Computed values

HSE06 predicts that As on O's site in Zn2SnO4 (P4122) (on the 8d site with 3 Zn + 1 Sn neighbours at a mean 2.04 Å) has a nearest-neighbour As–O distance, charge state +7 of 1.72 Å, a displacement of As from the lattice site in charge state +7 of 2.52 Å, a nearest-neighbour As–O distance, charge state +5 of 1.79 Å, a displacement of As from the lattice site in charge state +5 of 2.07 Å, a nearest-neighbour As–O distance, charge state +3 of 1.85 Å and a displacement of As from the lattice site in charge state +3 of 1.20 Å.